Calculated properties

DFT (r2SCAN) predicts that RbKLi<sub>2</sub>Se<sub>2</sub> (P4mm) (ε<sub>biax</sub> = +3% in the (110) plane, all other strains zero) (remark: without LO-TO splitting) has a highest zone-center phonon of 351 cm-1. DFT-PBEsol predicts that GeO (P2<sub>1</sub>3) (remark: without LO-TO splitting) has a highest zone-center phonon of 445 cm-1. DFT-PBEsol predicts that Mn<sub>2</sub>FeGa (F-43m) (remark: doubtful; without LO-TO splitting) has a highest zone-center phonon of 279 cm-1. DFT (r2SCAN) gives YSeO<sub>3</sub>F (P2<sub>1</sub>/m) (-0.75% axial strain in the [100] direction) (remark: without LO-TO splitting) a highest zone-center phonon of 866 cm-1. hybrid DFT (HSE06) gives CaRhAl<sub>5</sub> (P4/mmm) (remark: without LO-TO splitting) a highest zone-center phonon of 349 cm-1. hybrid DFT (HSE06) gives LaCo<sub>2</sub>Ga (R-3m) (remark: without LO-TO splitting) a highest zone-center phonon of 245 cm-1. HSE12s gives NiCuAl<sub>2</sub> (Fm-3m) (remark: without LO-TO splitting) a highest zone-center phonon of 312 cm-1. DFT-PBEsol gives ZrCu<sub>5</sub>Sb (P4/mmm) (remark: without LO-TO splitting) a highest zone-center phonon of 227 cm-1.